First-principles data

compound	symmetry	system	method	remark	result
AlCdZnRh₄Ti	P4mm	superlattice with a 2 + 2 repeat	PBEsol	-	density of states within about 0.4 eV of the Fermi level 0.276 states/eV per atom
NiPd₂Ta	I4/mmm	-	r2SCAN+rVV10	-	volume 14.1 Å³/atom
NbPtSe3Te	P3m1	-	rVV10	-	density of states within about 0.4 eV of the Fermi level 0.413 states/eV per atom
KAlO2	P63/mmc	-	PBEsol	-	mean electron effective mass 0.44 m_e
ordered Hf₀.₅Zr₀.₅O₂	P2₁	superlattice with a 2 + 2 repeat	RS-DDH+SOC	-	computed band gap 5.64 eV
AuAg	P4/nmm	superlattice with a 4 + 4 repeat	PBEsol	-	volume 16.9 Å³/atom
ordered Fe₃Al₀.₅Ga₀.₅	Pmmm	superlattice with a 3 + 3 repeat	HSE06	doubtful: it includes the strain energy of another functional's geometry	formation energy -0.01 eV/atom
ordered YSi₁.₅Ge₁.₅	Amm2	superlattice with a 1 + 1 repeat	MACE-MPA-0 (machine-learned potential)	-	highest zone-centre vibration of the computed cell 346.4 cm⁻¹
ordered Ti₂Al₀.₅Ga₀.₅O	P-3m1	superlattice with a 2 + 2 repeat	HSE06	-	formation energy -1.52 eV/atom
GaAlTe₃	Imm2	superlattice with a 1 + 1 repeat	HSE06	-	median energy of the optical transitions 5.365 eV
Ti2Co2SiGe	Pmc21	4 + 4 superlattice	PET-OMat-S (machine-learned potential)	-	shear modulus (Hill average) 82.54 GPa; Young's modulus (Hill average) 212.4 GPa; Poisson's ratio (Hill average) 0.286; longitudinal speed of sound in a polycrystal 6.530 km/s; transverse speed of sound in a polycrystal 3.572 km/s; elastic Debye temperature 498.7 K
ordered Mo₀.₅W₀.₅Al₅	P312	superlattice with a 1 + 1 repeat	AM05	-	computed band gap 0.00 eV